YZn6Ga2 in P4/mmm, La substituting for Y, 1 in 4 / r2SCAN+SOC (remark: doubtful: it includes the strain energy of another functional's geometry) / substitutional energy -0.3 eV
Hf2ZrNbS8 in P-3m1, P replacing S (site 1 of 4), 1/24 substitution / HSE06+D3(BJ) / substitutional energy 3.0 eV